Calculated properties

Calculations on Mo3Al2GaSb3 (Fmm2) with LDA (remark: doubtful: it includes the strain energy of another functional's geometry) yield an energy of mixing from MoAlSb and MoGaSb in the I4mm structure of 1.604 meV/atom.